Computed values

## rhombohedral lanthanum ferrite
revTPSS results
magnetic moment per atom: 0.8 μ_B/atom
experiment: LaFeO3 (orthorhombic perovskite, Pnma): saturation moment per atom = 0.0088 μB (single crystal, in a saturating field, weak ferromagnetic moment of canted antiferromagnet, bulk)

## HgMnSe<sub>2</sub> (space group #160)
HSE06 results
remark: not the ground state
magnetic moment per atom: 1.2 μ_B/atom

## WRuCoNi (space group #47), ε<sub>biax</sub> = +1% in the (001) plane
HSE06 results
magnetic moment per atom: 0.4 μ_B/atom

## Mn4FeGa (space group C2/m)
HSEsol results
magnetic moment per atom: 3.2 μ_B/atom

## BeMn<sub>3</sub>Te<sub>4</sub> (space group #8)
PBEsol results
magnetic moment per atom: 0.0 μ_B/atom

## NiPt<sub>5</sub>Co<sub>2</sub> (space group #139)
LDA (VWN) results
magnetic moment per atom: 0.8 μ_B/atom

## D019 Fe3Ga (space group P63/mmc), +1.6% biaxial strain in the (10-10) plane, other dimensions held
r2SCAN results
magnetic moment per atom: 1.9 μ_B/atom

## Cd2MnTe3 (space group P63mc)
HSE06 results
remark: not the ground state
magnetic moment per atom: 0.8 μ_B/atom

## Cu<sub>2</sub>CoGeSe<sub>4</sub> (space group #121)
PBEsol results
magnetic moment per atom: 0.0 μ_B/atom

## iron mononitride (FeN) (space group #139)
r2SCAN results
magnetic moment per atom: 0.0 μ_B/atom

## CuAl2-type iron digermanide, ε<sub>biax</sub> = +0.8% in the (110) plane
PBEsol results
magnetic moment per atom: 0.4 μ_B/atom

## CoTiO3 (space group R-3)
r2SCAN results
magnetic moment per atom: 0.6 μ_B/atom

## NiPt2Pd (space group P4/mmm)
r2SCAN+SOC results
magnetic moment per atom: 0.5 μ_B/atom

## CrNiAuPd (space group Pmmm)
BEEF-vdW results
magnetic moment per atom: 0.8 μ_B/atom

## VSeBr (space group #11)
LDA results
magnetic moment per atom: 0.7 μ_B/atom

## CaVNiAs<sub>2</sub> (space group #119)
N12 results
magnetic moment per atom: 0.1 μ_B/atom